When Sr₂GeSe₂S₂ in Ama2 (temperature: 300) is calculated with hybrid DFT (HSE06), the κ_ph at 300 K along the most thermally conductive direction, from the BTE at the HSE06 level is 0.79 W m⁻¹ K⁻¹, the isotopically pure mean κ_L at 300 K (HSE06, BTE) is 0.79 W m⁻¹ K⁻¹, the 4-phonon scattering normalised by total scattering for heat-transporting modes at 300 K (phonon Boltzmann equation, HSE06 hybrid DFT) is 13.4 %, the Λ_50 at 300 K (phonon BTE, HSE06) is 14.6 nm, the phonon thermal conductivity along a at 300 K from the BTE with HSE06 force constants is 0.76 W m⁻¹ K⁻¹ and the bb component of the lattice thermal conductivity tensor at 300 K (BTE with HSE06 force constants) is 0.78 W m⁻¹ K⁻¹.
We ran hybrid DFT (HSE06) on LaAgTe₂ in P3m1 and found that its κ_ph at 300 K along the most thermally conductive direction, from the BTE at the HSE06 level is 1.58 W m⁻¹ K⁻¹.